Simulation summary

crystal	symmetry	case	theory	remark	net spin on the atom (in its Voronoi cell) [electrons]
diamond cubic silicon	#227	substitutional Au complexed with C in an interstitial position (Au_{Si}–Cᵢ), charge 0, spin 3/2, about Cs symmetry, nucleus: Au with 5 Si at 2.48 to 2.64 Å, part of the defect, 3.57 Å from the atom with the most spin	r2SCAN on HSE06 geometries	a state with opposed spins is lower; the ground state is unsure	0.279